Computed values

| crystal | symmetry | theory | remark | highest optical phonon frequency at Γ [cm-1] |
|---|---|---|---|---|
| AuIn4 | Ccce | PET-OMat-S (machine-learned potential) | without LO-TO splitting | 122 |
| Hg5SSe4 | R3m | DFT (PBEsol) | without LO-TO splitting | 246 |
| CaZrSi2 | Amm2 | DFT (PBE) | without LO-TO splitting | 375 |
| Ga2AlAs2Sb | P3m1 | DFT (PBE) | without LO-TO splitting | 344 |
| Fe2CoCu | Pmmm | SevenNet-l3i5 (machine-learned potential) | without LO-TO splitting | 257 |
| HfCoNiSi2 | I-4m2 | SevenNet-l3i5 (machine-learned potential) | without LO-TO splitting | 491 |
| SiCO4 | C222_1 | SevenNet-0+D3(BJ) (machine-learned potential) | without LO-TO splitting | 1141 |
| Au2WS4 | P-42m | PBE+D3(BJ) | without LO-TO splitting | 424 |